Compound; Space group; System; Theory; Remark; Result
TlCdAsCl6; P312; on the lattice of TlCdSbCl6; HSE06; -; calculated minimum direct band gap 4.027 eV
intermetallic CsLi2Bi; No. 59; -; LDA; doubtful; harmonic average of the effective mass of holes over crystal directions 0.210 m₀